DFT results

According to DFT-r2SCAN, the (110) facet of V₄W₃Mn intermetallic (P4/mmm) (slab thickness = 8.5 Å) has a mean nearest-neighbour distance of 2.513 angstrom, a slab thickness d between the centres of the outermost atoms of 6.473 angstrom and a minimum atomic pair distance r_min of 2.315 angstrom.
At the DFT-r2SCAN level, Y6Ga2Se9S3 (P1) (remark: doubtful) shows a direction-averaged hole mass m_h (harmonic mean) of 0.557 m_0.
At the DFT-HSE06 level, Zr₂RuRh intermetallic (Amm2) shows a volume per atom of 17.6 A^3/atom.
At the DFT (LDA) level, Ge5SSe3Te (R3m) shows a calculated max. energy gap near E_F of 0.350 eV and a calculated highest occupied to lowest unoccupied eigenvalue gap of 0.350 eV.
According to HISS, MgHN(110) (Ama2) (slab thickness = 7.0 Å) has a calculated smallest direct gap of 3.976 eV.
At the DFT-HSE06 level, SrAu₂SiSe₄(010) (I222) (slab thickness = 7.7 Å) shows a specific surface energy of 0.33 J/m^2.
According to r²SCAN+rVV10, a Cl substitutional on Te (next to 6 Pb) in Pb₂SnSTe₂ (P3m1) (1-in-8 replacement) (remark: doubtful) has a net spin magnetization integrated over the cell of 0.000 Bohr magnetons and a highest spin moment of any atom of 0.000 Bohr magnetons.
At the r²SCAN+SOC level, Pt₈Au intermetallic (I4/mmm) shows a N(E) within ~0.4 eV of E_F of 1.271 states/eV per atom.
According to DFT-PBEsol, the (100) surface of SrO3 (Aea2) (14.7 Å film) has a specific surface energy of 0.50 J/m^2.
According to DFT-HSE06, trigonal lithium hexafluorozirconate has a calculated bandgap of 9.15 eV.
At the DFT-r2SCAN level, neutral Zr on the Sn site in Zr₅AlSn₂ intermetallic (C2/c) (32-atom supercell) shows a N(E) within ~0.4 eV of E_F of 0.893 states/eV per atom.
According to DFT-r2SCAN, the (101) facet of Sc₂Cu₂Bi intermetallic (P4/mbm) (slab thickness = 6.7 Å) has a mean nearest-neighbour distance of 2.540 angstrom, a slab thickness d between the centres of the outermost atoms of 5.588 angstrom and a minimum atomic pair distance r_min of 2.377 angstrom.
According to r²SCAN+SOC, a substitutional Zr dopant in sodium (Na) (Im3̄m) (1-in-32 replacement) (remark: doubtful: the k-mesh, or the interpolation on it, may be too coarse) has a N(E) within ~0.4 eV of E_F of 0.643 states/eV per atom.
At the DFT-HSE06 level, the (100) surface of Pd3Te2 (Cmcm) (5.8 Å film) shows a N(E) within ~0.2 eV of E_F of 0.315 states/eV per atom.
According to HSEsol, Ag2SnSe3 (Cmc21) has a calculated smallest direct gap of 0.703 eV.
At the DFT-PBEsol level, Cd substituting for W in D019 WIr3 (P63/mmc) (1 in 6) shows a ΔE_sub of 1.77 eV.